Calculated properties

ωB97M-V//ωB97X-D3(BJ) run on gaseous SbF2Br, name: bromodifluoroantimony finished: Sb 5p component of the MO hosting the attached electron after geometry relaxation of the anion = 80 %, F 2p component of the MO hosting the attached electron after geometry relaxation of the anion = 9 %, Br 4p component of the MO hosting the attached electron after geometry relaxation of the anion = 9 %, rms radius of the anion orbital holding the extra electron after geometry relaxation = 1.9 Å
ωB97M-V//ωB97X-D3(BJ) run on gaseous Sb(vinyl)2, name: divinylantimony finished: Sb 5p component of the MO hosting the attached electron after geometry relaxation of the anion = 79 %, C 2p component of the MO hosting the attached electron after geometry relaxation of the anion = 20 %, rms radius of the anion orbital holding the extra electron after geometry relaxation = 2.2 Å